{"formula": "Ag1 Au2 Fr1 K2 Sb2", "sg": "C2/m, no. 12", "xc": "PET-MAD-S 1.6+D3(BJ) (machine-learned potential)", "lowest optical phonon at the zone centre (negative if imaginary) [cm⁻¹]": 35.78}